substrate-free 1L-MoSi<sub>2</sub>N<sub>4</sub> with one adsorbed Au atom / rev-vdW-DF2 (remark: not checked against measurements) / formation energy when neutral (from fcc Au): 2.94 eV
OH-terminated α-cristobalite SiO<sub>2</sub>(101) with 4.9 single Si-OH groups per nm², band of the O-H stretch of weakly hydrogen-bonded OH bonded to Si (the higher in wavenumber of 2 such; 2 modes per cell) at the reacting site before the step O-H* + Hf(MeCp)2Me(OMe) → O-Hf(MeCp)Me(OMe)* + MeCpH, 1.6 nm² cell / PBEsol / mean length of the stretching bonds: 0.979 Å
single Ir adatom supported on a MoS<sub>2</sub> monolayer sheet / transition-state theory on rev-vdW-DF2 (remark: the same calculation in r2SCAN+rVV10 missed its lab check on barriers; the prefactor is assumed, and may be tenfold off) / rate per path of hopping in the easiest direction (25 °C): 8.1e-06 s⁻¹ / rate per path of hopping in the easiest direction (100 °C): 0.040 s⁻¹ / rate per path of hopping in the easiest direction (250 °C): 700 s⁻¹ / rate per path of hopping in the easiest direction (400 °C): 170000 s⁻¹
uncovered (110) face of molybdenum, band of the umbrella of CH3 bonded to Ga (one mode per cell) at the reacting site after the step GaMe3 → GaMe2* + Me*, 1.1 nm² cell / r2SCAN+rVV10 (remark: such values missed their lab check in r2SCAN+rVV10; the product may have lower forms) / harmonic wavenumber: 1181 cm-1 / harmonic wavenumber with D in place of H: 915 cm-1